Simulation summary

Task: estimate the r2SCAN meta-GGA result for the (11-20) surface of Sc4SnC2Se [P-6m2] (6.8 Å film).
Answer: surface energy 1.43 J/m2

Task: estimate the HSE06 hybrid DFT result for the (101̄0) facet of TiCoAl [P6₃/mmc, hexagonal] (10.8 Å slab) (remark: doubtful: it includes the strain energy of another functional's geometry).
Answer: surface energy 2.46 J/m2

Task: estimate the SevenNet-0 (machine-learned potential) result for the (010) facet of Sc₆GeS₅ [C2/m, monoclinic] (11.0 Å slab).
Answer: surface energy 0.94 J/m2

Task: estimate the optB86b-vdW result for the (110) facet of MgScRhPd [F4̄3m, cubic] (11.2 Å slab) (remark: doubtful: it includes the strain energy of another functional's geometry).
Answer: surface energy 1.60 J/m2

Task: estimate the HSE12s result for the (010) facet of SrPdNiGa₅ [Imm2, orthorhombic] (10.7 Å slab) (remark: doubtful: it includes the strain energy of another functional's geometry).
Answer: surface energy 1.13 J/m2

Task: estimate the MACE-MPA-0 (machine-learned potential) result for the (100) facet of CaIr₂In₇ [I4/mmm, tetragonal] (4.6 Å slab).
Answer: surface energy 0.70 J/m2

Q: What does optB88-vdW give for the (100) facet of ordered In₀.₄Ga₀.₆P [I4̄m2, tetragonal] (4.0 Å slab) (remark: doubtful: it includes the strain energy of another functional's geometry)?
A: The surface energy is 0.69 J/m2.

Q: What does GGA-PBEsol give for the (101̄0) facet of Hf₂NbC₃ [P3̄m1, trigonal] (5.6 Å slab)?
A: The surface energy is 3.77 J/m2.

Task: estimate the HSE06 hybrid DFT result for the (112̄0) facet of W₂RuIr₄Cu [P3m1, trigonal] (6.8 Å slab) (remark: doubtful: it includes the strain energy of another functional's geometry).
Answer: surface energy 3.27 J/m2

Task: estimate the GGA-PBEsol result for the (100) surface of Fe7Ga3 [C2/m] (12.7 Å film).
Answer: surface energy 2.04 J/m2

Q: What does MACE-MPA-0 (machine-learned potential) give for the (100) facet of Mg₂SnSiP₄ [I4̄, tetragonal] (8.7 Å slab)?
A: The surface energy is 0.96 J/m2.

Q: What does GGA-PBEsol give for the (100) facet of Rh₃In [Pmmn, orthorhombic] (9.0 Å slab)?
A: The surface energy is 1.70 J/m2.

Q: What does DFT-LDA give for the (110) surface of MgNiN [P4/mmm] (8.8 Å film) (remark: doubtful: it includes the strain energy of another functional's geometry)?
A: The surface energy is 1.03 J/m2.

Q: What does r2SCAN+SOC give for the (112̄0) facet of Pt₃Ag [R3̄m, rhombohedral] (6.9 Å slab) (remark: doubtful: it includes the strain energy of another functional's geometry)?
A: The surface energy is 1.87 J/m2.

Task: estimate the PET-MAD-S 1.6 (machine-learned potential) result for the (110) surface of CdPo [F-43m] (7.1 Å film).
Answer: surface energy 0.30 J/m2

Q: What does r2SCAN meta-GGA give for the (010) facet of Sc₂InN₃ [Pmmn, orthorhombic] (9.1 Å slab)?
A: The surface energy is 1.18 J/m2.